Calculated properties

[DFT-HSE06] yttrium bismuth scandium oxide Y5BiSc2O12 [P1] (remark: doubtful: it includes the strain energy of another functional's geometry): mixing energy relative to Y3ScO6 and Bi3ScO6 in the R-3 structure = 7.635 meV atom⁻¹